According to transition-state theory on rev-vdW-DF2//r2SCAN+rVV10, the reaction B-O-H* + ZnEt2 → B-O-ZnEt* + C2H6 (next cycle's ligand exchange; following O-H* + BCl3 → O-BCl2* + HCl and then O-BCl2* + H2O → O-BCl(OH)* + HCl and then O-BCl(OH)* + H2O → O-B(OH)2* + HCl; the grafted B is bonded to one O of the surface) on low-cristobalite SiO2(101) carrying 4.9 single (Q³) SiOH groups per 100 Å² (1.63 nm² cell) (remark: r2SCAN+rVV10 missed its lab check on barriers) has a common logarithm of the rate coefficient in s⁻¹ for reaction from the adsorbed state at T = 300 °C of 7.9 and a common logarithm of the rate coefficient in s⁻¹ for reaction from the adsorbed state at T = 400 °C of 8.5.